* 3C-SiC (F-43m) containing 1.5×10²¹ cm⁻³ of substitutional S_Si (3.12% of the Si sublattice), periodic array of neutral dopants, at the undoped r2SCAN lattice, site symmetry 3m, no spin-orbit coupling: LAK on r²SCAN geometries (remark: not checked against measurements; the conduction band edge is ill-defined) doping-induced energy shift of the fourth-lowest CBM-derived level 1.276 eV, spectral weight of the 4th-lowest sublevel of the split conduction band minimum 7 %
* O₂ on Ge(110) terminated by one H atom per surface Ge atom, coverage 0.74 per nm², intact: r²SCAN+rVV10 (remark: at best metastable, as a reacted form is lower in r2SCAN+rVV10) surface deformation energy 0.00 eV, adsorbate deformation energy 0.00 eV, interaction energy between the deformed adsorbate and the deformed surface -0.10 eV, E_c^nl contribution to E_ads -0.06 eV, ZPE change on adsorption 0.01 eV, highest harmonic ν̃ of the adsorbate 1614 cm^-1
* alpha-Al₂O₃, Hf_Al–Y_Al pair, in its lowest form at each charge: DD-r²SCAN (remark: not checked against measurements) P_min (q = +1, E_F at VBM), lowest principal value of the elastic dipole tensor P_ij (P > 0 for expansion) 33.4 eV, intermediate principal value of the force dipole tensor (elastic dipole, positive for dilation of the crystal) in the +1 charge state, E_F at the valence band top 43.0 eV, largest principal value of the elastic dipole tensor in charge state +1 with the Fermi level at the VBM (positive for lattice expansion) 43.0 eV
* amorphous indium zinc oxide with an atomic In:Zn ratio of 1:1, Zn atom (neighbours O at 1.85 and 1.94 Å; H at 1.58 Å; nearest metal Zn at 2.88 Å; 1.58 Å from the defect) at an O vacancy with one H 2.0 Å away (charge -1; as H on metal; the missing O was bonded to 1 In and 3 Zn; the metals nearest to the vacant site are In at 1.6 Å, Zn at 1.9 Å, Zn at 2.1 Å, Zn at 2.6 Å and Zn at 3.3 Å): LAK ΔSCF on r²SCAN geometries (remark: not checked against measurements; a learned potential made the glass; it may ionize in a larger cell; metals trap two of the electrons, and in HSE06 such forms are almost never as stable as charge +1; without the cell's charged background, about 0.2 eV higher per unit of positive charge) Zn 2p core-level binding energy shift relative to the Zn average in the defect-free film 0.61 eV
* RuAl(110)/O-terminated α-quartz SiO₂(0001) coincidence interface with Ta substituted on Al sites, substituting on the most open Al site, one solute atom per 1.26 nm², matched at 10:6 surface cells, rotated by 0°, SiO2 strained by 1.1% and -1%: DFT-r2SCAN (remark: not checked against measurements; an idealized interface, with no sites tried inside the SiO2; the partner has distorted; may not be fully relaxed; the host has moments that may be an artifact; the interface was relaxed in a higher electronic state) solute binding energy relative to a substitutional site in bulk RuAl, negative if bound 0.56 eV
* amorphous Si4O5N2, reaction Si-O + HBr → Si-Br + H-O of one molecule with one Si-O bond, at one 1.62 Å bond picked for a low transition state, with the attacked Si bonded to 2 O and 2 N, and the leaving O to 2 Si at an angle of 132° to the bond, in the product: r²SCAN+rVV10 (remark: a learned potential made the glass; the attacked bond doesn't fully break) Bader atomic charge Q of the attacked silicon centre 3.07 e, Bader effective charge of the departing O atom -1.58 e, Bader charge q of the Br from the incoming molecule -0.68 e, Bader charge on the transferred H atom 0.70 e
* clean (101̄0) surface of β-Si₃N₄, C atom (bonded to 2 H, C and S) of intact adsorbed EtSH, coverage 0.76 per nm²: PBEsol ΔSCF on r²SCAN+rVV10 geometries (remark: its lab check passed, but had no case like this; less sure, as electrons probably drifted into a level that the hole pulls down) C 1s binding energy (referenced to the vacuum level of the adsorbate-free surface, calibrated to one measured line) 292.12 eV
* hydroxylated (1̄11) surface of monoclinic HfO₂ with 2.3 terminal OH/nm² and 2.3 bridging OH/nm², gain peak (mostly the Mo-O stretch of O bonded to Mo) in the infrared difference spectrum (after less before, reacting groups only, field normal to the surface, 20 cm-1 line width) of the step O-H* + O-MoO2Cl* → (O)2MoO2* + HCl (earlier: MoO2Cl2 binds at O-H and loses Cl as HCl), 1.3 nm² cell: r²SCAN+rVV10 (remark: such values missed their lab check in r2SCAN+rVV10; other bonds also changed, which the equation doesn't show; the product may have lower forms) wave number (harmonic) 1016 cm^-1